DFT results

According to HSE, the W_i defect in ZB GaAs (charge +1, spin 1/2, about C3v symmetry, nucleus: Ga with 4 As at 2.44 to 2.48 Å, 4.68 Å from the atom with the most spin, mean of 6 alike) (remark: the isotropic part lacks core polarization) has a ⁶⁹Ga isotropic hyperfine coupling of -13.1 MHz and a ⁶⁹Ga anisotropic hyperfine parameter b (A∥ = a + 2b) of -0.59 MHz.

At the DD-PBE0 on HSE06 geometries level, Al on Ga's site next to Ca on Ga's site in wurtzite GaN (space group P63mc) (charge 0, spin 1/2, about C1 symmetry, nucleus: Ga with 4 N at 1.93 to 1.95 Å, 3.38 Å from the atom with the most spin) (remark: the isotropic part lacks core polarization) shows a ⁶⁹Ga isotropic hyperfine coupling of -12.4 MHz and a ⁶⁹Ga anisotropic hyperfine parameter b (A∥ = a + 2b) of 0.52 MHz.

At the PBEsol on HSE06 geometries level, Zr on Ga's site next to interstitial O in β-Ga2O3 (space group C2/m) (charge 0, spin 1/2, on the Ga site with 6 O at a mean 2.00 Å, about C1 symmetry, nucleus: Ga with 5 O at 1.86 to 2.00 Å, 2.0 Å from the atom with the most spin) (remark: this charge is never the stable one; the isotropic part lacks core polarization) shows a ⁶⁹Ga isotropic hyperfine coupling of -66.0 MHz and a ⁶⁹Ga anisotropic hyperfine parameter b (A∥ = a + 2b) of -1.22 MHz.

According to r2SCAN on HSE06 geometries, the W_Ga defect in zinc-blende GaP (charge +1, spin 1, about Td symmetry, nucleus: Ga with 4 P at 2.35 to 2.40 Å, 3.89 Å from the atom with the most spin, mean of 12 alike) (remark: the isotropic part lacks core polarization; in a test radical the isotropic part was over 25% off the all-electron value) has a ⁶⁹Ga isotropic hyperfine coupling of 60.3 MHz and a ⁶⁹Ga anisotropic hyperfine parameter b (A∥ = a + 2b) of 4.15 MHz.